{"compound": "Cu2RbS3", "space_group": "Cmcm", "method": "DFT-r2SCAN", "mass fraction released as S in the first step [%]": 3.1}
{"compound": "AlCuHg2S4", "space_group": "I-42m", "method": "DFT-r2SCAN", "mass fraction released as S in the first step [%]": 10.3}
{"compound": "Hg4S6Si", "space_group": "Cc", "method": "DFT-r2SCAN", "mass fraction released as S in the first step [%]": 12.5}
{"compound": "Al2S6Zn3", "space_group": "R3", "method": "DFT-r2SCAN", "mass fraction released as S in the first step [%]": 14.5}
{"compound": "YAsS4", "space_group": "P-1", "method": "r2SCAN+rVV10", "mass fraction released as S in the first step [%]": 5.5}